Computed values

Crystal, Symmetry, Theory, "E_mix (ref. Cu2HgSnTe4 and Ag2HgSnTe4, both I-42m) [meV per atom]"
Sn2Hg2Ag3CuTe8, "C2, monoclinic", GGA-PBEsol, 1.015